First-principles data

YAG (YAG), arsenic at the aluminum position (As_Al), Wyckoff 16a site, 6-fold coordinated by O, mean neighbour distance 1.92 Å
functional: DD-RSH-CAM
distance from the As atom to its nearest neighbour, O (charge +2): 1.83 Å
displacement of the As atom from the lattice site (charge +2): 0.00 Å
distance from the As atom to its nearest neighbour, O (charge 0): 2.08 Å
displacement of the As atom from the lattice site (charge 0): 0.01 Å